Simulation summary

rhombohedral SbVC2 in R3m, No. 160 was studied in PBE+D3(BJ) (remark: without LO-TO splitting), where its highest optical phonon frequency at Γ equals 710 cm⁻¹. Within GGA-PBEsol, the (110) surface of TiVMnFe in P4mm (8.1 Å film) (remark: doubtful) is found to have a specific surface energy of 3.05 J m⁻². A (010)-oriented surface of orthorhombic GeSc2Se2Te2 in Imm2, No. 44 (8.5 Å thin film) was studied in PW91, where its calculated minimum direct band gap equals 0.716 eV. Within LDA, monoclinic SnGeCSi2 in Cm, No. 8 (remark: doubtful: it includes the strain energy of another functional's geometry) is found to have an enthalpy of formation of 0.38 eV atom⁻¹. Within r²SCAN, a neutral Ge-on-Pb antisite defect (Ge_{Pb}) (site 2 of 3) in trigonal Pb3GeSi3C5 in P3m1, No. 156 (pure-element reservoirs, 36-atom supercell) (remark: doubtful: it includes the strain energy of another functional's geometry) is found to have a formation enthalpy of -2.30 eV. W-site Nb (Nb_{W}) in tetragonal tungsten disilicide in I4/mmm, No. 139 (-2.4% biaxial strain in the (001) plane, 1/9 doping) was studied in RPBE (remark: doubtful: it includes the strain energy of another functional's geometry), where its substitutional energy equals -0.31 eV. A (001)-oriented surface of pyrite-type platinum dibismuthide (13.4 Å thin film) was studied in GGA-PBEsol, where its specific surface energy equals 0.66 J m⁻². Within GGA-PBEsol, a (11-20)-oriented surface of trigonal InAlN2 in P3m1, No. 156 (5.0 Å thin film) is found to have a specific surface energy of 1.67 J m⁻². A neutral vacant Co site (Va_{Co}) in tetragonal Co4NiAl5 in P4/m, No. 83 (30-atom host supercell) was studied in GGA-PBE, where its mean radial shift ⟨Δr⟩ of the defect's first neighbours (negative if inward) equals -0.079 angstrom and its largest atomic shift in the host crystal equals 0.092 angstrom. Within r²SCAN, a slab model of the (110) surface of cesium iodide (CsI) (around 10 angstroms thick, outermost cesium swapped out for potassium) is found to have an electron affinity of 1.89 eV. Within LDA, a (110)-oriented surface of cubic potassium antimonide in Fm-3m, No. 225 (11.6 Å thin film) is found to have a specific surface energy of 0.30 J m⁻². Within GGA-PBEsol, the (010) surface of WMoGeSi3 in Amm2 (6.8 Å film) is found to have a specific surface energy of 2.33 J m⁻². A (0001)-oriented surface of rhombohedral Zr2Ta3 in R-3m, No. 166 (9.8 Å thin film) was studied in GGA-PBEsol, where its mean NN distance equals 2.716 angstrom, its z_max − z_min of the slab's atomic positions equals 8.614 angstrom and its closest atom–atom distance equals 2.656 angstrom. An isolated sheet of monoclinic BiSbTe3 in P2/m, No. 10 (number of layers: 2) was studied in HSE06@PBE, where its calculated minimum direct band gap equals 0.732 eV. The (100) surface of MgAg3 in I4/mmm (6.1 Å film) was studied in EAM (force field), where its specific surface energy equals 0.80 J m⁻². Within GGA-PBE, Pt-site Ir (Ir_{Pt}) (11-fold site) in tetragonal Pt5SbSi in P4/mmm, No. 123 (with 5% iridium) is found to have a mean density of states in a window of roughly ±0.4 eV centred on E_F of 0.371 states/eV per atom. Within HSE06+D3(BJ)-ATM, a (111)-oriented surface of cuprite-structure silver oxide (8.0 Å thin film) is found to have an electron affinity of 3.87 eV. Within optB88-vdW, an isolated sheet of trigonal platinum disulfide (PtS2) in P-3m1, No. 164 (number of layers: 2) is found to have an ionization potential (IP) of 5.70 eV. A sheet of rhombohedral GeSe in R3m (2 layers) was studied in rev-vdW-DF2, where its hole conductivity effective mass (directional harmonic mean) equals 1.402 mₑ. Experimentally, GaSb (F-43m) has an ionisation energy of 4.8 eV (photoemission threshold). Within LDA, a (10-10)-oriented surface of wurtzite gallium antimonide in P6_3mc, No. 186 (3.7 Å thin film) is found to have an ionization potential (IP) of 5.07 eV. A neutral vacant Rh site (Va_{Rh}) in orthorhombic RhAl5 in Amm2, No. 38 (supercell of 36 atoms, under rhodium-rich conditions) was studied in PET-OMAD-S (machine-learned potential), where its formation enthalpy equals 2.91 eV. Within HSE, Zn3CdSe4O12 in P-1 is found to have a calculated band gap E_g of 5.00 eV. monoclinic SnCSi4 in P2/c, No. 13 was studied in GGA-PBEsol, where its average bond length from Sn to its 4 closest atoms equals 2.550 angstrom and its average bond length from C to its 4 closest atoms equals 1.956 angstrom. Within PBE0+D3(BJ), monoclinic Sc3In2N5 in C2/m, No. 12 is found to have a calculated band gap E_g of 3.27 eV.